DFT results

## monoclinic HfZrCN [Cm]
TPSS results
remark: doubtful: it includes the strain energy of another functional's geometry
E<sub>rel</sub> (reference: P2/m ordering, 25% unlike pairs): -0.021 meV/atom